DFT results

stannite copper iron tin sulphide / r2SCAN / density: 4.53 g/cc / formation energy ΔE_cp relative to the most competing phases: 21 meV per atom / atomisation energy per atom: 3.92 eV/atom; vs experiment: density = 4.4 g/cm³ (stannite, average for mineral)
potassium tetrafluoroargentate in I4/mcm, #140 / r2SCAN / density: 3.75 g/cc / atomisation energy per atom: 3.13 eV/atom; vs experiment: density = 3.81 g/cm³ (KBrF4 type, powder, X-ray density)
ScPt2Cu in Fm-3m / r2SCAN / density: 13.47 g/cc / formation energy ΔE_cp relative to the most competing phases: 137 meV per atom / atomisation energy per atom: 5.63 eV/atom / density of states at the Fermi level: 0.58 per eV per atom
Cs2NaCrI6 in P-3m1, #164 / r2SCAN+rVV10 / density: 4.52 g/cc / formation energy ΔE_cp relative to the most competing phases: 17 meV per atom / atomisation energy per atom: 2.79 eV/atom
rock-salt SrTe in Fm-3m / r2SCAN / density: 4.74 g/cc / formation energy ΔE_cp relative to the most competing phases: -338 meV per atom / atomisation energy per atom: 4.07 eV/atom; vs experiment: density = 4.83 g/cm³ (rock-salt), cohesive energy = 660 kJ/mol (heats of formation)
KAgO in Cmme, #67 / vdW-DF3-opt2 / density: 4.54 g/cc; vs experiment: KAgO (tetragonal, I-4): density = 4.04 g/cm³ (X-ray density)
MnThF6 in Pmn21 / r2SCAN+U / density: 6.53 g/cc / formation energy ΔE_cp relative to the most competing phases: 15 meV per atom
PbSnS2 in P21/m, #11 / r2SCAN+rVV10 / density: 6.39 g/cc / formation energy ΔE_cp relative to the most competing phases: 15 meV per atom / atomisation energy per atom: 3.76 eV/atom; vs experiment: PbSnS2 (teallite, Pnma): density = 6.36 g/cm³ (measured specific gravity)